| Compound | Space group | Case | Functional | Remark | Result |
|---|---|---|---|---|---|
| CH3NH2 adsorbed on Al-terminated RuAl(100) | - | - | r2SCAN+rVV10//rev-vdW-DF2 | the same calculation in rev-vdW-DF2 missed its lab check on binding energies; the program warned about an electronic state | harmonic free energy of adsorption at 10 Pa (200 °C) 0.05 eV; harmonic free energy of adsorption at 10 Pa (300 °C) 0.29 eV; harmonic free energy of adsorption at 10 Pa (400 °C) 0.53 eV |
| gaseous AsO(OH)2 | - | name: dihydroxooxoarsenic | ωB97X-D3(BJ) | - | Hirshfeld charge on the As atom 0.54 e; Hirshfeld charge on the lone O on the central As -0.35 e; least positive Hirshfeld charge on one hydroxo ligand -0.10 e; most positive Hirshfeld charge on one hydroxo ligand -0.09 e; Hirshfeld spin population on the As atom 0.40; Hirshfeld spin population on the lone O on the central As 0.41 |
| ZnGaInO4 | P2/m, No. 10 | W incorporated on the In sublattice, cation-ordered structure, In site coordinated by 6 O, average distance 2.19 Å, total magnetic moment 0 μB for q = +3 and 1 μB for q = +2 | DD-r2SCAN | such values missed their lab check | emission width at 0 K (hole capture at charge +2) 0.37 eV |
| 1L-PtSe2 on polar 1L-CuInP2Se6 | - | (√3×√3)R30° on (1×1), polar layer strained to fit, with PtSe2 on its Cu-free face and its dipole pointing away from that face | optB86b-vdW | not checked against measurements | interlayer binding energy 22.34 meV/Å²; interlayer spacing between the facing atomic planes 2.960 Å; electrostatic potential step (vacuum above minus below) -0.493 V |